{"formula": "trigonal TaHS", "sg": "P-3m1", "xc": "r2SCAN+rVV10", "mean Bader charge on tantalum atoms [e]": 1.44, "mean Bader charge on hydrogen atoms [e]": -0.59, "mean Bader charge on sulfur atoms [e]": -0.85}
{"formula": "orthorhombic Ba2NiRhBi4", "sg": "Amm2", "xc": "r2SCAN+rVV10", "mean Bader charge on barium atoms [e]": 1.26, "mean Bader charge on nickel atoms [e]": -0.32, "mean Bader charge on rhodium atoms [e]": -0.72, "mean Bader charge on bismuth atoms [e]": -0.37}
{"formula": "trigonal SrCaMgF6", "sg": "P-31c", "xc": "r²SCAN", "mean Bader charge on strontium atoms [e]": 1.75, "mean Bader charge on calcium atoms [e]": 1.67, "mean Bader charge on magnesium atoms [e]": 1.79, "mean Bader charge on fluorine atoms [e]": -0.87}
{"formula": "NaTlTiO3", "sg": "C2/c", "xc": "r²SCAN", "mean Bader charge on sodium atoms [e]": 0.87, "mean Bader charge on thallium atoms [e]": 0.72, "mean Bader charge on titanium atoms [e]": 2.23, "mean Bader charge on oxygen atoms [e]": -1.27}
{"formula": "monoclinic Ba6RhSe2I3", "sg": "C2/m", "xc": "r2SCAN+rVV10", "mean Bader charge on barium atoms [e]": 1.26, "mean Bader charge on rhodium atoms [e]": -2.06, "mean Bader charge on selenium atoms [e]": -1.47, "mean Bader charge on iodine atoms [e]": -0.85}
{"formula": "LaMg3P3", "sg": "R-3", "xc": "r²SCAN", "mean Bader charge on lanthanum atoms [e]": 1.75, "mean Bader charge on magnesium atoms [e]": 1.61, "mean Bader charge on phosphorus atoms [e]": -2.19}
{"formula": "monoclinic Pd2PtSn4", "sg": "C2/m", "xc": "r²SCAN", "mean Bader charge on palladium atoms [e]": -0.64, "mean Bader charge on platinum atoms [e]": -1.06, "mean Bader charge on tin atoms [e]": 0.59}
{"formula": "Y6Fe2Cu", "sg": "Immm", "xc": "r²SCAN", "mean Bader charge on yttrium atoms [e]": 1.00, "mean Bader charge on iron atoms [e]": -1.87, "mean Bader charge on copper atoms [e]": -2.24}
{"formula": "Ca5Co3Si4O16", "sg": "P-1", "xc": "r2SCAN+U", "mean Bader charge on calcium atoms [e]": 1.62, "mean Bader charge on cobalt atoms [e]": 1.40, "mean Bader charge on silicon atoms [e]": 3.29, "mean Bader charge on oxygen atoms [e]": -1.59}
{"formula": "hexagonal Y2Ni3Cu", "sg": "P63/mmc", "xc": "r²SCAN", "mean Bader charge on yttrium atoms [e]": 1.48, "mean Bader charge on nickel atoms [e]": -0.78, "mean Bader charge on copper atoms [e]": -0.61}
{"formula": "tetragonal Y2Cu2O2TeSe", "sg": "P4mm", "xc": "r²SCAN", "mean Bader charge on yttrium atoms [e]": 2.15, "mean Bader charge on copper atoms [e]": 0.29, "mean Bader charge on oxygen atoms [e]": -1.43, "mean Bader charge on tellurium atoms [e]": -0.95, "mean Bader charge on selenium atoms [e]": -1.07}
{"formula": "tetragonal LaNiRhGa2", "sg": "P4/nmm", "xc": "r²SCAN", "mean Bader charge on lanthanum atoms [e]": 1.56, "mean Bader charge on nickel atoms [e]": -0.72, "mean Bader charge on rhodium atoms [e]": -0.83, "mean Bader charge on gallium atoms [e]": 0.00}